HISS predicts that an H interstitial near the interface of pseudomorphic In0.5Ga0.5P with GaAs(001) (5.3 Å into the In0.5Ga0.5P from interface 1, bonded to 1 P at charge +1, bonded to 1 Ga at charge -1, Fermi level at the VBM of GaAs, against H2 molecules) (remark: one site in one model; its depth differs with its charge; not checked against measurements) has an E^f (q = +1) of 0.48 eV and an E^f (q = -1) of 2.65 eV. RPBE//rev-vdW-DF2 gives the adsorbate cyclo[C(CCH3)CHCHCHCH] on a CoSi2(110) slab with Co and Si both in the terminating layer (remark: the same calculation in rev-vdW-DF2 missed its lab check; the surface itself rearranges) a reaction energy of formation from gaseous CH4 and gaseous H2 of 8.74 eV. RPBE//rev-vdW-DF2 gives the SiH3SiH2 adsorbate on the Si termination of NiSi2(111) with an existing CH2CHCH2 adlayer (5.2 CH2CHCH2 nm⁻²) (slab area 1.15 × 10⁻¹⁴ cm² per cell) (remark: the same calculation in rev-vdW-DF2 missed its lab check on clean surfaces; the surface itself rearranges; the layer rearranges into a higher form than its reference, and a lower one may exist; the layer has a lower arrangement that the search missed; the search may have missed a lower arrangement of the layer) a reaction energy of formation from gaseous SiH4 and gaseous H2 of 1.24 eV and an adsorption energy relative to that on the clean surface (positive = destabilized) of 1.39 eV. HSE06 hybrid DFT predicts that Hf-on-In substitutional defect near the amorphous HfO2/amorphous In3GaZn2O8 heterointerface (6.6 Å into the amorphous In3GaZn2O8 from interface 1, at a site bonded to 6 O, Fermi level at the VBM of amorphous In3GaZn2O8, against hcp Hf and tetragonal In) (remark: one site in one model; a hybrid's energy for a metal is a doubtful reference; not checked against measurements) has an E^f (q = +1) of -8.24 eV. RPBE//rev-vdW-DF2 gives CH2CHC on η2-CuAl(001) with mixed Al/Cu termination (cell axes ordered b < c < a) (remark: the same calculation in rev-vdW-DF2 missed its lab check) a reaction energy of formation from gaseous CH4 and gaseous H2 of 4.63 eV. r2SCAN meta-GGA predicts that N-on-O substitutional defect near the amorphous Al2O3/amorphous InGaZn4O7 heterointerface (6.4 Å into the amorphous InGaZn4O7 from interface 1, at a site bonded to 1 Ga + 1 In + 2 Zn, Fermi level at the VBM of amorphous InGaZn4O7, against N2 molecules and O2 molecules) (remark: one site in one model; includes a wider rearrangement of the stack; not checked against measurements) has an E^f (q = +2) of 3.14 eV and an E^f (q = +1) of 3.72 eV. HSE06 hybrid DFT gives an O vacancy near the interface of amorphous La2O3 on amorphous SiO2 (4.9 Å into the amorphous La2O3 from interface 2, at a site bonded to 4 La, Fermi level at the VBM of amorphous La2O3, against O2 molecules) (remark: one site in one model; not checked against measurements) an E^f (q = +1) of 2.24 eV and an E^f (q = 0) of 6.46 eV. RPBE//rev-vdW-DF2 gives OH adsorbed on Rh(211) precovered with 1.7 (MeCp) per nm² (1.78 nm² cell) (remark: the same calculation in rev-vdW-DF2 missed its lab check on clean surfaces; the layer has a lower arrangement that the search missed) a reaction energy of formation from gaseous H2O and gaseous H2 of -0.27 eV.